Computed values

Calculations on C(Si)–Ti(Si) in 4H-SiC in P6_3mc (4H polytype, charge -1, spin 1/2, on the quasi-cubic site of Si and the quasi-cubic site of Si, about C1 symmetry, nucleus: C with 4 C at 1.60 to 1.68 Å, part of the defect, 3.1 Å from the atom with the most spin) with DD-PBE0 on HSE06 geometries yield an isotropic ¹³C hyperfine coupling constant of 78.3 MHz, a dipolar ¹³C hyperfine coupling constant T (A∥ = a_iso + 2T) of 1.97 MHz and a net unpaired spin inside the atomic Voronoi polyhedron of 0.026 electrons.
With PBEsol on HSE06 geometries, we obtain for Al(C)–O(C) in C in Fd-3m (charge -2, spin 1/2, about C1 symmetry, nucleus: C with 1 O at 1.29 Å and 3 C at 1.50 to 1.53 Å, 3.0 Å from the atom with the most spin) an isotropic ¹³C hyperfine coupling constant of 22.6 MHz, a dipolar ¹³C hyperfine coupling constant T (A∥ = a_iso + 2T) of 3.73 MHz and a net unpaired spin inside the atomic Voronoi polyhedron of 0.025 electrons.